According to HSE06 on r²SCAN+rVV10 geometries, wz-AlN with B on 8.33% of all cation sites, added plane by plane to adjacent (0001) layers (fully relaxed Al44B4N48 supercell) (remark: this method missed its lab check) has a calculated band gap (counting any defect levels) of 4.97 eV. According to HSE06 on r²SCAN+rVV10 geometries, polar orthorhombic (Pca21) Hf0.5Zr0.5O2 with Ti on 25% of the cation sites (stress-free, one quasi-random Hf12Zr12Ti8O64 cell, uniform polarization reversal with oxygen crossing the cation planes, through Pbcm) has a calculated band gap (at the transition state) of 4.30 eV. At the HSE06 on r²SCAN+rVV10 geometries level, polar orthorhombic (Pca21) HfO2 with Ce on 12.5% of the cation sites, with the dopants filling adjacent cation planes in turn, normal to the polar phase's c axis (stress-free, Hf28Ce4O64 cell, uniform polarization reversal with oxygen crossing the cation planes, through Pbcm) shows a calculated band gap (at the transition state) of 3.88 eV. According to DFT (LDA), polar Pca2₁ Hf0.5Zr0.5O2 containing Gd on 6.25% of cation sites together with compensating O-site vacancies on 1.56% of O sites ((111) layer biaxially strained by -2%, one Hf15Zr15Gd2O63 quasirandom cell, no configurational averaging) (remark: not checked against measurements; 4f levels left out) has a calculated band gap (counting any defect levels) of 3.30 eV. According to hybrid DFT (HSE06), Fe-doped tetragonal (P42/nmc) HfO2 with Fe on 6.25% of cation sites and compensating vacancies on 1.56% of O sites (unstressed, disorder represented by a single Hf30Fe2O63 quasirandom cell) (remark: not checked against measurements; the tetragonal cell is distorted, and is tetragonal only on average) has a calculated band gap (counting any defect levels) of 4.12 eV. At the HSE06 on r²SCAN+rVV10 geometries level, monoclinic (P21/c) HfO2 with In on 6.25% of the cation sites and Nb on 6.25% of the cation sites (stress-free, one quasi-random Hf28In2Nb2O64 cell) (remark: not checked against measurements) shows a calculated band gap (counting any defect levels) of 4.58 eV. According to DFT (LDA), polar Pca2₁ Hf0.5Zr0.5O2 containing Sr on 6.25% of cation sites together with compensating O-site vacancies on 3.12% of O sites ((111) layer biaxially strained by 0%, one Hf15Zr15Sr2O62 quasirandom cell, no configurational averaging) (remark: not checked against measurements) has a calculated band gap (counting any defect levels) of 3.52 eV. At the HSE06 on r²SCAN+rVV10 geometries level, antipolar o-HfO2 (Pbca) with Ti substituted at 6.25% of the cation sites (Hf30Ti2O64 SQS supercell, one configuration, matched to the polar phase's (111) plane at +1% biaxial strain, own lowest-energy orientation) (remark: not checked against measurements) shows a calculated band gap (counting any defect levels) of 4.60 eV.